Q: What does DFT-r2SCAN give for orthorhombic ordered Hf0.25Zr0.25Ti0.5O2 in C222 ((100) plane strained biaxially by +1%)?
A: The lattice constant a is 5.442 Å, the lattice constant b is 10.22 Å, the lattice constant c is 5.562 Å, the density is 5.300 g/cm³, the mean distance to the nearest neighbour is 1.990 Å and the shortest distance from Zr to its first shell of neighbours is 2.038 Å.